{"formula": "hydroxyl-covered monoclinic HfO₂(-111) with OH densities of 2.3 nm⁻² (terminal) and 2.3 nm⁻² (bridging)", "case": "N atom (bonded to 3 C; one of 2 alike) of intact adsorbed 1,3-dimethylimidazol-2-ylidene, surface coverage 0.76 nm⁻²", "xc": "r²SCAN ΔSCF on r²SCAN+rVV10 geometries", "remark": "not checked against measurements", "core-level N 1s binding-energy shift (relative to N bonded to 3 C in gaseous IMe) [eV]": 0.49, "initial-state part of the N 1s shift (relative to N bonded to 3 C in gaseous IMe) [eV]": 1.70, "final-state (screening) part of the N 1s shift (relative to N bonded to 3 C in gaseous IMe) [eV]": -1.21}